{"formula": "Nb6CN5", "sg": "P-3m1", "xc": "r²SCAN", "ΔEf [eV/atom]": -1.05}
{"formula": "TiGeN2O", "sg": "Cc, no. 9", "xc": "HSE06", "ΔEf [eV/atom]": -1.25}
{"formula": "Ca2Sc3GaTe8", "sg": "Pm, no. 6", "xc": "PET-OMat-S (machine-learned potential)", "ΔEf [eV/atom]": -1.04}
{"formula": "MgAg2SnTe4", "sg": "I-42m", "xc": "vdW-DF", "remark": "doubtful: it includes the strain energy of another functional's geometry", "ΔEf [eV/atom]": -0.25}